Simulation summary

## GaN, Al$_{Ga}$–Ca$_{Ga}$ pair, charge +1, spin 1, about C1 symmetry, nucleus: Ga with 4 N at 1.91 to 1.98 Å, 4.07 Å from the atom with the most spin
PBEsol on HSE06 geometries results
remark: the isotropic part lacks core polarization
isotropic ⁶⁹Ga hyperfine coupling a: -28.2 MHz
axial ⁶⁹Ga hyperfine coupling b (A∥ = a + 2b): 0.76 MHz